DFT results

Calculations on Ti in place of one Si atom 5.1 Å below the Si-terminated C49-TiSi2(021) surface (axes a < c < b) with BEEF-vdW on rescaled rev-vdW-DF2 geometries (remark: the same calculation in rev-vdW-DF2 missed its lab check on pure metals; the real surface would probably be partly covered by its own adatoms) yield a ΔE_sub (Ti from Ti(s), Si to Si(s)) of 1.22 eV.
With BEEF-vdW on rescaled rev-vdW-DF2 geometries, we obtain for ruthenium replacing one aluminum atom 4.2 Å beneath the RuAl(110) surface terminated by aluminum and ruthenium (remark: the same calculation in rev-vdW-DF2 missed its lab check on pure metals; magnetic, but relaxed without spin) a ΔE_sub (Ru from Ru(s), Al to Al(s)) of 2.20 eV.
Calculations on Br in place of one Si atom in the top plane of the Si/Ti-terminated TiSi(210) surface (axes b < c < a, Br relaxes off the site) with rev-vdW-DF2 (remark: this method missed its lab check on pure metals) yield an E_sub (Br from HBr(g) − ½H2(g), Si to Si(s)) of -0.60 eV and an E_segr from a like site at 5.0 Å depth to this site (negative if exothermic) of -3.47 eV.
With BEEF-vdW on rescaled rev-vdW-DF2 geometries, we obtain for the Cu(110) slab with a single Ir-for-Cu substitution at 1.2 Å depth (remark: the same calculation in rev-vdW-DF2 missed its lab check on pure metals) a ΔE_sub (Ir from Ir(s), Cu to Cu(s)) of 0.31 eV and an E_segr from a like site at 3.7 Å depth to this site (negative if exothermic) of 0.11 eV.